| Crystal | Symmetry | System | Functional | Remark | Result |
|---|---|---|---|---|---|
| ScZr9Al2 | P4/mmm | Vac_Zr^{0} (site 4 of 4), 24-atom cell | r2SCAN | - | N(E) within ~0.4 eV of EF 1.056 states/eV per atom |
| Zr4InSiC2 | P-6m2 | Si_In^{0}, 32-atom cell, from the pure elements | r2SCAN+D3(BJ)-ATM | - | formation enthalpy 0.31 eV |
| Nb3WS8 | Cm | Vac_S^{0} (site 7 of 8), 36-atom cell, from the pure elements | vdW-DF | doubtful: it includes the strain energy of another functional's geometry | formation enthalpy 2.48 eV |
| Ba2ZnS3 | Pnma | Vac_Zn^{0}, 48-atom cell, from the pure elements | PET-OMat-S (machine-learned potential) | - | formation enthalpy 3.32 eV |
| TaNbMo2C4 | Cm | - | PBEsol | - | N(E) within ~0.4 eV of EF 0.528 states/eV per atom; ΔH_mix relative to Ta3NbC4 (Fmm2) and NbMo3C4 (Fmm2) -0.933 meV/atom |
| AuGa5Te8 | C2 | neutral Ga interstitial, 56-atom cell | HSE06 | - | calculated largest energy gap near the Fermi level 0.640 eV; calculated energy gap between occupied and unoccupied states 0.000 eV |
| Ni7Ag2 | P-31m | neutral Ni-on-Ag antisite, 27-atom cell | LDA | - | N(E) within ~0.4 eV of EF 1.559 states/eV per atom; spin polarization near the Fermi level -61.28 %; total spin moment ms of the cell 12.42 μB; largest local magnetic moment (spin contribution) 0.605 μB |
| NbW3MoC5 | P3m1 | Vac_C^{0} (site 2 of 5), 40-atom cell, from the pure elements | SG4 | doubtful: it includes the strain energy of another functional's geometry | formation enthalpy 2.54 eV |
| ordered In0.2Ga0.8P | R3m | Zn_Ga (site 2 of 4), 25% Zn | r2SCAN | - | unit-cell edge length a 3.900 Å; average bond length at the dopant site (4 nearest neighbors) 2.373 Å; change in cell volume per atom -0.577 % |
| Mn3Au4 | I4/mmm | - | r2SCAN | not the ground state | lowest ω_opt(Γ) (< 0 if imaginary) 55.56 1/cm |
| G-phase Ti6Ni7Al16 | - | Ge_Al (12-fold site), 1 in 16 | PBEsol | - | N(E) within ~0.4 eV of EF 0.429 states/eV per atom |
| PdNiP | P4/nmm | - | HSE06 | - | calculated band-gap energy 0.00 eV |
| KHBr2 | I4/mcm | (100) surface plane, 14.5 Å film | HSE06 | - | IP 7.42 eV |
| SiGe5O12 | Cm | - | PBEsol | doubtful | reciprocal of the direction-averaged inverse hole effective mass 3.716 m₀ |
| CuGa2AsSe2 | Cmc2_1 | (010) surface plane, 3.4 Å film | r2SCAN | - | calculated Eg (direct) 1.739 eV |
| Ru3CoNiAl5 | P4mm | - | PBEsol | - | lowest ω_opt(Γ) (< 0 if imaginary) 85.12 1/cm |
| Sn3Ge5Se5Te3 | Cm | - | TM | - | calculated largest energy gap near the Fermi level 0.641 eV; calculated energy gap between occupied and unoccupied states 0.641 eV |
| InBNP | Cm | (010) surface plane, 7.5 Å film | r2SCAN+D3(BJ) | - | E_vac − E_CBM 3.90 eV |
| CsZnAs | P-6m2 | (11-20) surface plane, 6.3 Å film | vdW-DF3-opt1 | - | E_vac − E_CBM 2.64 eV |
| ordered Ga0.5Al0.5Cl2 | P2_1/c | - | r2SCAN | - | average volume per atom 27.4 Å^3/atom |
| Ta2Co3Cu3 | Cm | (010) surface, 5.4 Å film | r2SCAN | - | workfunction 4.49 eV |
| Cs2CaH4 | I4/mmm | Vac_H^{0} (1-fold site), 35-atom cell | HSE06 | - | calculated largest energy gap near the Fermi level 2.827 eV; calculated energy gap between occupied and unoccupied states 1.053 eV; total spin moment ms of the cell 1 μB; largest local magnetic moment (spin contribution) 0.030 μB |
| Sr2MgH6 | P-3m1 | - | TASK | - | median photon energy of the optical transitions 8.044 eV |
| Fe6IrPtAl8 | I4/mmm | - | PBEsol+DMFT | - | calculated band-gap energy 0.00 eV |